{"formula": "CdHgP4N8", "sg": "C2", "xc": "hybrid DFT (HSE06)", "calculated least direct gap [eV]": 3.02}
{"formula": "ZrTlS2", "sg": "P63/mmc", "case": "NSP calculation", "xc": "DFT (r2SCAN)", "volume [Å³/atom]": 26.1}
{"formula": "FeWSi", "sg": "Cmcm", "case": "NSP calculation", "xc": "DFT (r2SCAN)", "density [g/cm³]": 12.28, "cohesive energy [eV/atom]": 5.92, "states at Fermi level [per eV per atom]": 1.418}
{"formula": "boron iodide", "sg": "P63/m", "xc": "DFT (r2SCAN)", "calculated band gap [eV]": 3.04}
{"formula": "Ag2Ir4Tc3Li3", "sg": "P-6m2", "xc": "DFT (r2SCAN)", "bulk modulus [GPa]": 140}
{"formula": "MnTeO5", "sg": "P-1", "xc": "r2SCAN+U", "net moment [μB/atom]": 0.00}
{"formula": "MoCs3F6", "sg": "R-3m", "xc": "DFT-PBE", "energy of formation [eV/atom]": -2.56}
{"formula": "RaMnAs2", "sg": "Pmm2", "xc": "DFT (r2SCAN)", "density [g/cm³]": 6.55, "energy above competing phases [meV/atom]": 65, "cohesive energy [eV/atom]": 3.47, "states at Fermi level [per eV per atom]": 0.11}
{"formula": "tetragonal yttrium orthoniobate", "sg": "I41/a", "xc": "DFT (r2SCAN)", "net moment [μB/atom]": 0.00}
{"formula": "RbHgBi", "sg": "P63/mmc", "xc": "hybrid DFT (HSE06)", "calculated band gap [eV]": 0.00}
{"formula": "CoMn2", "sg": "I4/mmm", "xc": "DFT-PBE", "largest atomic moment [μB]": 2.32, "magnetisation [T]": 0.00, "size of the spin polarisation at Fermi level [%]": 0.0, "lead of parallel spins over the best other order [meV per magnetic atom]": -155}
{"formula": "IrLiB", "sg": "P63/mmc", "case": "NSP calculation", "xc": "DFT (r2SCAN)", "bulk modulus [GPa]": 97}
{"formula": "Cu5LuS4", "sg": "Pm", "xc": "DFT (r2SCAN)", "net moment [μB/atom]": 0.00}
{"formula": "sodium lutetium sulfide", "sg": "R-3m", "case": "gap: HSE06, wavelength: 450, thickness: 500", "xc": "r2SCAN+rVV10 with independent particles and HSE06's gap", "electronic permittivity by independent particles": 4.99}
{"formula": "SbAs3Se6", "sg": "P1", "xc": "hybrid DFT (HSE06)", "calculated band gap [eV]": 1.83}
{"formula": "In2PtMg2Li", "sg": "F222", "xc": "DFT-PBE", "net moment [μB/atom]": 0.00}
{"formula": "V2NbO6", "sg": "P-31m", "xc": "DFT (r2SCAN)", "energy of formation [eV/atom]": -2.74}
{"formula": "SbI3", "sg": "P21/c", "xc": "r2SCAN+D4", "lattice energy [kJ/mol]": 87.0}
{"formula": "Mn2SrSb2", "sg": "P-3m1", "xc": "r2SCAN+rVV10", "density [g/cm³]": 5.27, "energy above competing phases [meV/atom]": -51, "cohesive energy [eV/atom]": 3.55}
{"formula": "Ba2InNbO6", "sg": "Fm-3m", "xc": "r2SCANh", "energy of formation [eV/atom]": -2.92}
{"formula": "Bi2TcO5", "sg": "C2/m", "xc": "DFT (r2SCAN)", "largest atomic moment [μB]": 1.20, "magnetisation [T]": 0.00, "lead of parallel spins over the best other order [meV per magnetic atom]": -199}
{"formula": "SrCrO2", "sg": "Cmcm", "xc": "r2SCAN+U+rVV10", "density [g/cm³]": 4.90, "energy above competing phases [meV/atom]": 176}
{"formula": "TiNb2Br6", "sg": "P1", "xc": "r2SCAN+rVV10", "density [g/cm³]": 5.18, "energy above competing phases [meV/atom]": 33, "cohesive energy [eV/atom]": 4.16}
{"formula": "Zn4Cs3Sb5O18", "sg": "P-1", "xc": "hybrid DFT (HSE06)", "calculated least direct gap [eV]": 3.76}
{"formula": "Bi2UO6", "sg": "P-3m1", "xc": "r2SCAN+rVV10", "volume [Å³/atom]": 13.7}
{"formula": "SnPtLu", "sg": "F-43m", "xc": "DFT (r2SCAN)", "bulk modulus [GPa]": 111}
{"formula": "silver(I) selenide", "sg": "Pn-3m", "xc": "DFT-PBE", "net moment [μB/atom]": 0.00}
{"formula": "GaAgRb2F6", "sg": "Fm-3m", "xc": "TASK", "calculated band gap [eV]": 4.61}
{"formula": "VZrGe", "sg": "P4/nmm", "xc": "DFT (r2SCAN)", "density [g/cm³]": 7.06, "cohesive energy [eV/atom]": 5.50, "states at Fermi level [per eV per atom]": 0.40}
{"formula": "zirconium(III) chloride", "sg": "C2/m", "xc": "hybrid DFT (HSE06)", "calculated band gap [eV]": 1.18}
{"formula": "Li3RbBr4", "sg": "Pmn21", "xc": "DFT-PBE", "net moment [μB/atom]": 0.00}
{"formula": "CsReCl4", "sg": "P4/mmm", "xc": "r2SCAN+rVV10", "volume [Å³/atom]": 38.3}